{"formula": "TaAsSe", "sg": "P4/nmm", "case": "on the lattice of UAsSe", "xc": "WC", "density of states within about 0.2 eV of the Fermi level [states/eV per atom]": 0.743}
{"formula": "ErPdAs", "sg": "F-43m", "case": "on the lattice of ErPdSb", "xc": "WC", "density of states within about 0.2 eV of the Fermi level [states/eV per atom]": 6.138, "mean Fermi velocity [10⁵ m/s]": 0.343, "spin polarisation near the Fermi level [%]": -94.52, "largest spin moment on one atom [μB]": 2.570}
{"formula": "CaGaSn4", "sg": "Immm", "xc": "DFT-r2SCAN", "density of states within about 0.2 eV of the Fermi level [states/eV per atom]": 0.429}
{"formula": "WPd2Pt", "sg": "I4/mmm", "case": "+3% biaxial strain in the (001) plane", "xc": "DFT-r2SCAN", "density of states within about 0.2 eV of the Fermi level [states/eV per atom]": 0.648, "mean Fermi velocity [10⁵ m/s]": 4.316, "energy relative to the unstrained cell [meV/atom]": 29.59, "mean in-plane stress, positive in tension [GPa]": 9.644}